DFT results

Task: estimate the HSE06 result for the point defect Ruᵢ in α-Al₂O₃ (R3̄c, no. 167) (charge +3, spin 1/2, about C1 symmetry, nucleus: Al with 6 O at 1.85 to 1.99 Å, 3.37 Å from the atom with the most spin, the lower in isotropic coupling's size of 2 such).
Answer: ²⁷Al quadrupolar coupling constant 1.49 MHz, electric field gradient asymmetry parameter 0.64, integrated spin magnetization in the atom's Voronoi volume 0.003 electrons, site-projected net spin of s character (PAW sphere) 0.001 electrons, integrated p spin density inside the atomic PAW sphere 0.002 electrons and d-orbital spin population in the atom's PAW sphere 0.001 electrons

Q: What does PBEsol on HSE06 geometries give for the point defect Cr_Al in wurtzite AlN (P6₃mc, no. 186) (charge +2, spin 1/2, about Cs symmetry, nucleus: Al with 4 N at 1.87 to 1.97 Å, 3.16 Å from the atom with the most spin, mean of 2 alike)?
A: The ²⁷Al quadrupolar coupling constant is 7.60 MHz and the integrated spin magnetization in the atom's Voronoi volume is 0.007 electrons.